| Formula | Space group | System | Functional | Remark | Surface energy σ [J m⁻²] |
|---|---|---|---|---|---|
| Ga$_{2}$Ge$_{2}$O$_{7}$ | No. 15 | (001) facet, film 13.9 angstroms in thickness | SCAN | doubtful: it includes the strain energy of another functional's geometry | 1.08 |
| AuRbS | No. 63 | (100) facet, film 6.6 angstroms in thickness | PBEsol | - | 0.18 |